Computed values

Hf₄C₂AsS [P6̄m2, hexagonal] by r²SCAN → nearest neighbours (Hf–C) 2.30 Å, nearest neighbours (Hf–S) 2.67 Å, nearest neighbours (Hf–As) 2.72 Å
La2RuOsP2O2 [P-4m2] by r²SCAN → nearest neighbours (Os–P) 2.33 Å, nearest neighbours (Ru–P) 2.33 Å, nearest neighbours (La–O) 2.37 Å
Dy₄Ni₁₃C₄ [Cmmm, orthorhombic] by r²SCAN → nearest neighbours (C–C) 1.36 Å, nearest neighbours (Ni–C) 1.86 Å, nearest neighbours (Ni–Ni) 2.39 Å, nearest neighbours (Dy–Ni) 2.61 Å
Li₅SiP₃ [Cc, monoclinic] by r²SCAN → nearest neighbours (Si–P) 2.16 Å, nearest neighbours (Li–P) 2.51 Å